DFT results

Task: estimate the r2SCAN meta-GGA result for the O–O complex (O_As–O_As) in cubic AlAs (charge +2, C2v symmetry, local vibrational mode: the 4th highest of 10 found about its light atoms, shared by the defect's O and O) (remark: further local modes may be missing).
Answer: fraction of the mode's kinetic energy on one of the two O atoms of the defect 0.37, fraction of the mode's kinetic energy on the other of the two defect O atoms 0.37, highest single-atom kinetic energy fraction of the mode among 4 Al neighbors at 1.94 Å from the defect O atom 0.04, fraction of the mode's kinetic energy on an Al atom 1.94 Å from the defect's O (2nd largest fraction among 4 such atoms) 0.04, fraction of the mode's kinetic energy on an Al atom 1.94 Å from the defect's O (3rd largest fraction among 4 such atoms) 0.04 and fraction of the mode's kinetic energy on one Al atom 1.94 Å from the defect O (4th largest among 4 such Al atoms) 0.04

Q: What does r2SCAN meta-GGA give for In on Ga's site next to Mg on Ga's site in wurtzite GaN in P63mc (charge -1, Cs symmetry, local vibrational mode: the 2nd highest of 3, in a phonon gap)?
A: The fraction of the mode's kinetic energy localized on the defect's Mg atom is 0.43, the fraction of the mode's kinetic energy on a nearby Ga atom (largest contribution among 5 such atoms) is 0.08, the squared amplitude of the normalised mass-weighted eigenvector on a nearby Ga atom (2nd largest value among 5 such atoms) is 0.07, the normalised kinetic energy distribution (KED) weight of the Ga atom contributing 3rd most to the mode out of 5 nearby is 0.07, the squared amplitude of the normalised mass-weighted eigenvector on a nearby Ga atom (4th largest value among 5 such atoms) is 0.06 and the fractional contribution to the kinetic energy of the mode from one nitrogen atom located 2.04 Å from the defect magnesium is 0.04.

Task: estimate the r2SCAN meta-GGA result for the P–H complex (P_In–Hᵢ) in zinc-blende InP in #216 (charge +1, C3v symmetry, local vibrational mode: the 8th highest of 9 found about its light atoms, in a phonon gap) (remark: further local modes may be missing).
Answer: fraction of the mode's kinetic energy localized on the defect's P atom 0.51, maximum single-atom fractional contribution to the kinetic energy of the mode among the 3 phosphorus atoms 2.27 Å from the defect's phosphorus atom 0.08, E_kin(atom)/E_kin(mode) for P at 2.27 Å from the defect P (rank 2 of 3 such atoms, largest share first) 0.07, weight in the mode's kinetic energy distribution (KED) of a single P at 2.27 Å from the defect P, 3rd highest of 3 such atoms 0.07, fraction of the mode's kinetic energy on a nearby In atom (largest contribution among 3 such atoms) 0.06 and squared amplitude of the normalised mass-weighted eigenvector on a nearby In atom (2nd largest value among 3 such atoms) 0.06

Task: estimate the r2SCAN meta-GGA result for Si on Hf's site next to interstitial O in HfO2 in Pca21 (charge +2, at a 3-fold site of O, C1 symmetry, local vibrational mode: the highest of 4, an asymmetric O-O-Si stretch).
Answer: squared mass-weighted eigenvector weight on the defect's O having the shorter O-O nearest-neighbor distance 0.54, normalised kinetic energy distribution (KED) weight in the mode for a neighbouring O atom 1.46 Å away from the defect's O 0.32, fraction of the mode's kinetic energy localized on the defect's Si atom 0.08 and kinetic-energy share of the mode on the defect's O lying farther from its nearest O neighbour 0.02

Task: estimate the r2SCAN meta-GGA result for Si on As's site next to a vacancy of Ga in zinc-blende GaAs in F-43m (charge -2, C3v symmetry, local vibrational mode: the only one, 2-fold degenerate).
Answer: fraction of the mode's kinetic energy localized on the defect's Si atom 0.78, maximum kinetic energy distribution (KED) fraction among the 3 gallium atoms 2.40 Å from the defect's silicon 0.07, 2nd highest kinetic energy distribution (KED) fraction among the 3 gallium atoms 2.40 Å from the defect's silicon 0.07 and 3rd highest kinetic energy distribution (KED) fraction among the 3 gallium atoms 2.40 Å from the defect's silicon 0.07

Task: estimate the r2SCAN meta-GGA result for the Mg–F complex (Mg_Si–Fᵢ) in 4H-SiC (4H polytype, charge 0, Cs symmetry, local vibrational mode: the 6th highest of 6, in a phonon gap).
Answer: mode KE fraction on one C (1.45 Å from defect F) 0.29, fraction of the mode's kinetic energy localized on the defect's Mg atom 0.25, mode KE fraction on one C (2.17 Å from defect Mg) 0.10, fraction of the mode's kinetic energy localized on the defect's F atom 0.10 and angle between the c axis and the displacement of the defect Mg atom 22 °

Task: estimate the r2SCAN meta-GGA result for the Al–H complex (Al_Ge–Hᵢ) in tetragonal GeO₂ (charge 0, C1 symmetry, local vibrational mode: the 4th highest of 4, in a phonon gap) (remark: may lie within the host's longitudinal optical band).
Answer: fraction of the mode's kinetic energy localized on the defect's Al atom 0.22, fractional contribution to the kinetic energy of the mode from one oxygen atom located 0.98 Å from the defect hydrogen 0.11, fraction of the mode's kinetic energy on a nearby Ge atom 0.07, fractional contribution to the kinetic energy of the mode from one oxygen atom located 1.83 Å from the defect aluminum 0.06, fractional contribution to the kinetic energy of the mode from one oxygen atom located 1.87 Å from the defect aluminum 0.06 and fractional contribution to the kinetic energy of the mode from one oxygen atom located 1.93 Å from the defect aluminum 0.03

Q: What does r2SCAN meta-GGA give for the Al–N complex (Al_Ge–N_Ge) in diamond-cubic Ge (at the measured lattice, charge -2, Cs symmetry, local vibrational mode: the highest of 5, shared by the defect's N and Al) (remark: the cell may be too small)?
A: The fraction of the mode's kinetic energy localized on the defect's N atom is 0.79, the fraction of the mode's kinetic energy localized on the defect's Al atom is 0.19 and the tilt of the defect N atom's oscillation direction away from ⟨111⟩ is 22 °.